Q: What does r2SCAN give for Ga$_{2}$PAs (No. 156) (+2.25% shear strain between [11-20] and [1-100])?
A: The energy relative to the unstrained cell is 1.800 meV/atom and the shear stress is 1.193 GPa.

Task: estimate the PBEsol result for K$_{2}$TaNbO$_{6}$ (potassium tantalum niobium oxide) (No. 44) (+2% biaxial strain in the (010) plane, other dimensions held).
Answer: energy relative to the unstrained cell 8.888 meV/atom and mean in-plane stress, positive in tension 4.999 GPa

Q: What does PBEsol+D3 give for AlN (aluminum nitride) (+4.5% shear strain between [1-100] and [11-20])?
A: The energy relative to the unstrained cell is 7.989 meV/atom and the shear stress is 5.456 GPa.

Q: What does PBEsol give for intermetallic NbW$_{2}$Mo$_{9}$ (No. 71) (+1.5% biaxial strain in the (010) plane) (remark: doubtful)?
A: The energy relative to the unstrained cell is 9.643 meV/atom.

Task: estimate the r2SCAN result for CdO (I4/m) (+3.6% uniaxial strain along [100]).
Answer: energy relative to the unstrained cell 3.774 meV/atom and uniaxial stress, positive in tension 1.980 GPa

Task: estimate the AM05 result for Cu2HgSiSeTe3 (Cm) (-1.2% uniaxial strain along [100]).
Answer: energy relative to the unstrained cell 0.803 meV/atom and uniaxial stress, positive in tension -0.711 GPa

Task: estimate the PET-OMat-S (machine-learned potential) result for Al$_{4}$GaP$_{2}$As$_{3}$ (No. 119) (+1.5% uniaxial strain along [110]).
Answer: energy relative to the unstrained cell 1.323 meV/atom and uniaxial stress, positive in tension 1.243 GPa

Q: What does PET-OMat-S (machine-learned potential) give for Rb2K2SeS (Pmn21) (-1% biaxial strain in the (010) plane)?
A: The energy relative to the unstrained cell is 0.754 meV/atom and the mean in-plane stress, positive in tension is -0.353 GPa.

Q: What does r2SCAN give for BaSrSeSO8 (P3m1) (+0.5% biaxial strain in the (10-10) plane)?
A: The energy relative to the unstrained cell is 0.169 meV/atom and the mean in-plane stress, positive in tension is 0.331 GPa.

Q: What does MACE-MPA-0 (machine-learned potential) give for Hf$_{3}$TaN$_{4}$ (hafnium tantalum nitride) (No. 25) (+2.25% uniaxial strain along [100])?
A: The energy relative to the unstrained cell is 7.189 meV/atom and the uniaxial stress, positive in tension is 8.880 GPa.

Q: What does PET-MAD-S 1.6 (machine-learned potential) give for In$_{2}$Si$_{2}$O$_{7}$ (No. 12) (+1% uniaxial strain along [001])?
A: The energy relative to the unstrained cell is 0.543 meV/atom and the uniaxial stress, positive in tension is 1.471 GPa.

Task: estimate the MACE-MPA-0 (machine-learned potential) result for Zr$_{4}$Si$_{2}$CN (No. 164) (-0.75% biaxial strain in the (0001) plane).
Answer: energy relative to the unstrained cell 1.554 meV/atom and mean in-plane stress, positive in tension -2.053 GPa

Task: estimate the SOGGA result for MgAg$_{2}$SnS$_{4}$ (magnesium silver tin sulfide) (No. 111) (-3% biaxial strain in the (001) plane).
Answer: energy relative to the unstrained cell 6.417 meV/atom and mean in-plane stress, positive in tension -1.498 GPa

Task: estimate the PBEsol result for GaAlS2Se (Cm) (-0.5% biaxial strain in the (100) plane).
Answer: energy relative to the unstrained cell 0.386 meV/atom and mean in-plane stress, positive in tension -0.450 GPa

Task: estimate the LDA result for rock-salt InN (Fm-3m) (-0.8% biaxial strain in the (110) plane).
Answer: energy relative to the unstrained cell 2.173 meV/atom and mean in-plane stress, positive in tension -3.234 GPa

Q: What does PET-OMat-S (machine-learned potential) give for Co2PtNi (I4/mmm) (-3% biaxial strain in the (100) plane)?
A: The energy relative to the unstrained cell is 16.12 meV/atom and the mean in-plane stress, positive in tension is -6.975 GPa.

Q: What does rev-vdW-DF2 give for InAlS$_{3}$ (indium aluminum sulfide) (No. 160) (+2.25% biaxial strain in the (0001) plane, other dimensions held)?
A: The energy relative to the unstrained cell is 9.385 meV/atom and the mean in-plane stress, positive in tension is 3.023 GPa.

Task: estimate the HISS result for GaAl3N3P (Cm) (+1.5% biaxial strain in the (010) plane).
Answer: energy relative to the unstrained cell 5.954 meV/atom and mean in-plane stress, positive in tension 4.953 GPa

Q: What does CHGNet 0.3.0 (machine-learned potential) give for AlBNP (No. 25) (-3% biaxial strain in the (010) plane) (remark: doubtful: it relaxed to a cell whose proportions differ from the given one's by over 8%)?
A: The energy relative to the unstrained cell is 8.781 meV/atom and the mean in-plane stress, positive in tension is -3.895 GPa.

Q: What does r2SCAN give for Ga6P2As3Sb (P-4m2) (+2% biaxial strain in the (001) plane)?
A: The energy relative to the unstrained cell is 6.800 meV/atom and the mean in-plane stress, positive in tension is 2.329 GPa.

Task: estimate the PET-MAD-S 1.6 (machine-learned potential) result for CdHg5S2Se4 (P1) (+1% biaxial strain in the (001) plane, other dimensions held).
Answer: energy relative to the unstrained cell 2.038 meV/atom and mean in-plane stress, positive in tension 1.086 GPa

Task: estimate the SevenNet-l3i5 (machine-learned potential) result for CaRhNiSi2 (I-4m2) (+2.4% uniaxial strain along [110]).
Answer: energy relative to the unstrained cell 2.964 meV/atom and uniaxial stress, positive in tension 2.304 GPa

Q: What does r2SCAN+D3(BJ)-ATM give for intermetallic SrLaAg$_{2}$Ga$_{2}$ (No. 164) (+2.4% uniaxial strain along [11-20]) (remark: doubtful)?
A: The energy relative to the unstrained cell is 1.369 meV/atom.

Task: estimate the vdW-DF2 result for AcSBr (P4/nmm) (-2.4% uniaxial strain along [001]).
Answer: energy relative to the unstrained cell 4.527 meV/atom and uniaxial stress, positive in tension -1.710 GPa